Formula, Symmetry, System, Method, Remark, Result
Sr4Bi2PN, Amm2, -, MACE-MPA-0 (machine-learned potential), -, lowest Γ-point phonon frequency excluding acoustic modes (imaginary reported as negative) -95.32 1/cm
WVCN, I-4m2, -, AM05, -, magnetic moment per atom 0.0 μB per atom
HfSiC2, P3m1, -, GGA-PBEsol, -, hole eff. mass (directional harmonic avg.) 0.931 mₑ
RuNiSi4, C2/m, -, GGA-PBE, -, formation energy -0.4 eV per atom
sodium indate (NaInO2), R-3m, -, GGA-PBE, without LO-TO splitting, highest-frequency Γ mode without LO–TO splitting 460 1/cm
Al5P3As2, R3m, -, GGA-PBEsol, -, average volume per atom 21 Å^3/atom
Sc2InGaN4, R-3m, -, GGA-PBEsol, -, average volume per atom 11 Å^3/atom
Cd4SSe2Te, P3m1, "ordering with P3m1 symmetry, 30% of pairs unlike", Stillinger-Weber (force field), -, ΔE relative to the P3m1 ordered structure (40% unlike pairs) 0.117 meV atom⁻¹
AuO2, Fd-3m, -, WC, -, average volume per atom 16 Å^3/atom
NaYAsBr, R3m, ε_biax = +2% in the (0001) plane, r²SCAN, -, average volume per atom 28 Å^3/atom
TlNaI2, P4/mmm, -, MACE-MPA-0 (machine-learned potential), -, average volume per atom 37 Å^3/atom
yavapaiite-type BaSnP2O8, -, uniaxially strained by +0.8% along [001], r2SCAN+D3(BJ)-ATM, doubtful, hole eff. mass (directional harmonic avg.) 2.336 mₑ
WMoO4, P-6m2, -, DFT-LDA, -, average volume per atom 11 Å^3/atom
PbAlAsSe, P4/mmm, -, GGA-PBEsol, -, average volume per atom 23 Å^3/atom
V3ZrSe6Te2, Pm, on the lattice of Hf3ZrSe6Te2, PBE+D3(BJ), -, magnetic moment per atom 0.3 μB per atom
WP, P-6m2, -, PET-OMat-S (machine-learned potential), -, formation energy -0.4 eV per atom
chromic chloride (CrCl3), P3212, -, rVV10, without LO-TO splitting, highest-frequency Γ mode without LO–TO splitting 369 1/cm
hafnium(IV) selenide (HfSe2), P21/c, ε_biax = -2% in the (100) plane, GGA-PBE, without LO-TO splitting, highest-frequency Γ mode without LO–TO splitting 244 1/cm
KLiSe, P4/nmm, -, PBE+D4, -, "lowest Γ-point phonon frequency excluding acoustic modes (imaginary reported as negative) 91.62 1/cm; mean electronic dielectric constant ε_∞ 4.051; n_avg (long-wavelength limit, mean over directions) 2.013; birefringence Δn (n_e − n_o) -0.050"
Cs2Pt3S2Se2, Fmm2, "+3% strain along the [100] axis, no transverse cell relaxation", SevenNet-l3i5 (machine-learned potential), without LO-TO splitting, highest-frequency Γ mode without LO–TO splitting 301 1/cm
PtSiCSn, P3m1, -, GGA-PBE, -, average volume per atom 17 Å^3/atom
TiVGe2Si2, F222, +0.8% uniaxial strain along [100], GGA-PBE, -, a-axis length 4.866 Å; unit-cell edge length b 8.339 Å; c 8.584 Å; mass density 5.725 g/cm³; mean NN distance 2.558 Å; minimum first-shell distance around Si 2.552 Å
InSbTe3, R3m, -, DFT-LDA, -, calculated band gap E_g 0.0 eV
GaZr, P-6m2, same cell size and shape as HfZr, PET-MAD-S 1.6 (machine-learned potential), without LO-TO splitting, highest-frequency Γ mode without LO–TO splitting 150 1/cm